Crystal, Theory, Remark, Log10 of the high-pressure rate constant in s⁻¹ (200 °C), Log10 of the high-pressure rate constant in s⁻¹ (300 °C), Log10 of the high-pressure rate constant in s⁻¹ (400 °C)
gas-phase reaction TeH(NEtMe) → TeH(NHMe) + C2H4, transition-state theory on CCSD(T)//PBE0-D3(BJ), not checked against measurements, -15.7, -10.6, -7.0